Computed values

Calculations on KLaHfTiO6 in F-43m, #216 with GGA-PBEsol (remark: doubtful) yield an average electron effective mass of 0.60 mₑ.